scandium nickel arsenide ScNi4As2 (R-3m), (10-17) surface, spin polarization neglected by r²SCAN → surface energy 1.3 J/m2
Ti2BN (10-1) (P2_1/m) by r²SCAN → surface energy 2.5 J/m2
Zr-In-Al compound ZrInAl2 (P4/mmm), (101) surface by r²SCAN → surface energy 1.0 J/m2
SrLaO2(O2) (Cm), (11-1) surface by r²SCAN → surface energy 0.6 J/m2
Sr2Th3Ge3C (P63/mcm), (11-22) surface by r²SCAN → surface energy 1.0 J/m2
barium gold oxide Ba3AuO4 (Pmma), (100) surface by r²SCAN (remark: may be polar) → surface energy 0.5 J/m2
beryllium palladium chloride BePdCl6 (P1), (110) surface by r²SCAN → surface energy 0.0 J/m2
Y-Pt-Al compound Y3Pt4Al7 (C2/m), (112) surface by r²SCAN → surface energy 1.4 J/m2
strontium platinum oxide Sr2PtO4 (Pbam), (021) surface by r²SCAN → surface energy 1.3 J/m2
cesium rubidium platinum telluride Cs5RbPtTe2 (Pnma), (111) surface by r2SCAN+rVV10 (remark: may be polar) → surface energy 0.3 J/m2
Ag12Cu4SbBr15 (100) (Fmm2) by r²SCAN (remark: may be polar) → surface energy 0.0 J/m2
AuSnO4 (Cmmm), (130) surface by r²SCAN → surface energy 1.1 J/m2